r2SCAN gives Zr4CSe5 (C2/m) an elastic tensor component C$_{11}$ of 143 GPa, an elastic tensor component C$_{12}$ of 24.1 GPa, an elastic tensor component C$_{13}$ of 23.9 GPa, an elastic tensor component C$_{22}$ of 174 GPa, an elastic tensor component C$_{23}$ of 42.2 GPa and an elastic tensor component C$_{33}$ of 129 GPa.
r2SCAN+U gives Sr$_{2}$VF$_{7}$ (P2$_{1}$/c) an elastic tensor component C$_{44}$ of 43.3 GPa, an elastic tensor component C$_{55}$ of 45.8 GPa, an elastic tensor component C$_{66}$ of 45.6 GPa, an elastic tensor component C$_{15}$ of -2.0 GPa, an elastic tensor component C$_{25}$ of -1.0 GPa and an elastic tensor component C$_{35}$ of 2.5 GPa.